Formula & Space group & System & Theory & Remark & Energy relative to the Cm ordering [meV/atom] \\
\hline
La1 O4 Sr1 & C2/m, monoclinic & C2/m order with 54% unlike pairs & SevenNet-l3i5 (machine-learned potential) & - & -13.20 \\
Ge3 Ni1 Pt2 Ti2 Zr1 & Imm2, orthorhombic & - & HSE & - & -8.373 \\
Ag3 Au1 Ca1 In2 Mg1 & R3m, rhombohedral & R3m order with 17% unlike pairs & LDA & doubtful: it includes the strain energy of another functional's geometry & -3.302 \\
Cu2 Li1 S3 Se1 Ta1 & C2, monoclinic & - & sX-LDA & doubtful: it includes the strain energy of another functional's geometry & 1.094 \\
Al1 B1 Ga1 Sb3 & Cm, monoclinic & P1 order with 57% unlike pairs & LDA & doubtful: it includes the strain energy of another functional's geometry & 25.57 \\
Al5 Co2 Ir2 Ni1 & P$\bar{1}$, triclinic & P-1 order & HSEsol & doubtful: it includes the strain energy of another functional's geometry & 79.40 \\
K2 S1 Se3 Sr1 Zn2 & P1, triclinic & P1 order with 44% unlike pairs & r2SCAN+D4 & doubtful: it includes the strain energy of another functional's geometry & -6.603 \\
As1 Cu3 S3 Se1 & Ama2, orthorhombic & - & SCAN & doubtful: it includes the strain energy of another functional's geometry & 2.986 \\
ordered GaSe$_{0.25}$S$_{0.75}$ & C2/m, monoclinic & C2/m order with 44% unlike pairs & BLYP & doubtful: it includes the strain energy of another functional's geometry & -0.685 \\
B4 Ta1 V3 & Pm, monoclinic & - & LDA & doubtful: it includes the strain energy of another functional's geometry & -3.273 \\
ordered Hf$_{0.5}$Zr$_{0.5}$SSe & Pm, monoclinic & - & N12 & doubtful: it includes the strain energy of another functional's geometry & -0.024 \\
ordered InAs$_{0.5}$P$_{0.5}$ & Pmc2$_{1}$, orthorhombic & - & PET-OMat-S (machine-learned potential) & - & -2.182 \\